Simulation summary

compound; space group; system; theory; remark; E_surf [J/m2]
ThMnCu4; F-43m, No. 216; (100) facet; r2SCAN; -; 1.55
Ti6ON; P-31c; (10-11) surface; r2SCAN; -; 2.43
TlBa2F5; R3m, No. 160; (10-14) facet; r2SCAN+rVV10; -; 0.35
Ag3PO4; P-43n; (221) surface; r2SCAN; perhaps lowered by a distortion; 0.60
Ti7Al13; Pmmm, No. 47; (010) facet; r2SCAN; -; 1.92
michenerite (BiPdTe); -; (100) facet; r2SCAN; -; 0.45
tetragonal BaCN2; -; (101) facet; r2SCAN; -; 0.63
Cu2Hg2CdBe3Al2Te10; C2, No. 5; (041) facet; r2SCAN+rVV10; -; 0.48
In2SnBi; P4mm, No. 99; (110) facet; r2SCAN+rVV10; -; 0.39
Li3CdAsSe; R-3m, No. 166; (10-17) facet; r2SCAN+rVV10; -; 0.61
Sr2CoTaO6; P63/mmc, No. 194; (11-20) facet, non-spin-polarized; r2SCAN; may be polar; 1.50
Ag5BiF8; I-4m2, No. 119; (112) facet; r2SCAN; -; 0.44